Calculated properties

We ran r2SCAN on an O atom (bonded to 2 In and 2 Zn; 2.98 Å from the defect) at an O vacancy holding two H (charge 0; as two H on metals; the missing O was bonded to 2 In, 1 Ga and 1 Zn; nearest metals Zn at 2.0 Å, Ga at 2.4 Å, In at 2.5 Å, In at 2.5 Å and Ga at 3.3 Å) in low-density a-InGaZnO4 (ρ = 4.75 g/cm³) (remark: such values missed their lab check; a learned potential made the glass) and found that its ¹⁷O quadrupole coupling constant (C_Q) is 3.01 MHz and its quadrupolar asymmetry is 0.38.